Within DD-PBE0 on HSE06 geometries, the Zn(Ge) defect in argutite (GeO₂) (charge -1, spin 1/2, about D2h symmetry, nucleus: Ge with 6 O at 1.87 to 1.92 Å, 3.42 Å from the atom with the most spin, mean of 4 alike) (remark: the isotropic part lacks core polarization) is found to have an isotropic ⁷³Ge hyperfine constant of 4.68 MHz and an anisotropic ⁷³Ge hyperfine coupling constant b (A∥ = a + 2b) of -0.18 MHz.
C on Ge's site next to N on Ge's site in diamond-cubic Ge (space group Fd-3m) (at the measured lattice, charge 0, spin 1/2, about C3v symmetry, nucleus: Ge with 4 Ge at 2.45 Å, 7.51 Å from the atom with the most spin, mean of 3 alike) was studied in r2SCAN on HSE06 geometries (remark: the isotropic part lacks core polarization), where its isotropic ⁷³Ge hyperfine constant equals -1.65 MHz and its anisotropic ⁷³Ge hyperfine coupling constant b (A∥ = a + 2b) equals -0.46 MHz.
The Fe(Si) defect in zinc-blende Si₀.₅Ge₀.₅ (an ordered alloy, charge -2, spin 2, about Td symmetry, nucleus: Ge with 3 Si at 2.38 to 2.39 Å and 1 Fe at 2.43 Å, 2.43 Å from the atom with the most spin, mean of 4 alike) was studied in r2SCAN on HSE06 geometries (remark: the isotropic part lacks core polarization), where its isotropic ⁷³Ge hyperfine constant equals -7.19 MHz and its anisotropic ⁷³Ge hyperfine coupling constant b (A∥ = a + 2b) equals -1.18 MHz.